BaAg3Ga4 (space group P4/mmm)
functional: GGA-PBE
mean distance to the nearest neighbour: 2.820 Å
lattice constant a: 4.667 Å
mean distance from the Ag site to its first shell of neighbours: 2.729 Å